Computed values

Q: What does GGA-PBE give for a thin film exposing the (001) face of ScSe (thickness ≈ 8 Å, Mn substituted for the outermost Sc)?
A: The net magnetization is 1.51 Bohr magnetons per atom.